Computed values

Within r2SCAN+rVV10, the reaction Ti(NMe2)3* → Ti(NMe2)2* + NMe2* (further dissociation; following Ti(NMe2)4 → Ti(NMe2)3* + NMe2*; the grafted Ti is bonded to three O of the surface) on bare TiO₂(101) in the anatase structure (1.16 nm² cell) (remark: not checked against measurements) is found to have an activation energy E_a of 1.46 eV and a reverse barrier of 0.35 eV. The reaction N-SiH2(NHtBu)* + H → N-SiH2* + tBuNH2 (ligand's removal by a hydrogen atom; following N-H* + SiH2(NHtBu)2 → N-SiH2(NHtBu)* + tBuNH2; the grafted Si is bonded to one NH of the surface) on (0001) surface of β-Si₃N₄ covered with NH₂ (6.0 nm⁻²) and NH (6.0 nm⁻²) (1.50 nm² cell) was studied in r2SCAN+rVV10 (remark: not checked against measurements; the saddle covers only part of the step), where its activation energy E_a measured from the adsorbed state equals 0.44 eV, its E(TS) − E(separated reactants) equals 0.30 eV and its backward activation energy from the adsorbed product complex equals 0.29 eV.